Simulation summary

## amorphous HfO2 with 6.7 F per nm², ligand transfer F* + HI → I* + HF, which hands I to a top Hf atom (originally bonded to 5 F and 1 O), 1.19 nm² cell
r²SCAN+rVV10 results
remark: one patch of a glass that a learned potential made; the surface is metastable, as it has a lower form
I-Hf distance in the product between the atoms that were meant to bond: 3.51 Å